Crystal  Symmetry  System  Functional  Remark  avg. phonon-defect relaxation rate 1/τ_def (f = 1.5 THz) [ns⁻¹]  avg. phonon-defect relaxation rate 1/τ_def (f = 2 THz) [ns⁻¹]  avg. phonon-defect relaxation rate 1/τ_def (f = 3 THz) [ns⁻¹]  avg. phonon-defect relaxation rate 1/τ_def (f = 4 THz) [ns⁻¹]  avg. phonon-defect relaxation rate 1/τ_def (f = 6 THz) [ns⁻¹]  avg. phonon-defect relaxation rate 1/τ_def (f = 8 THz) [ns⁻¹]
cubic BAs  F-43m  P on B's site, charge +2, no free-carrier scattering, 1e20 defects/cm³  r²SCAN + T-matrix and Boltzmann transport  this method missed its lab check on dopants that give free carriers  0.062  0.23  2.0  25  39  15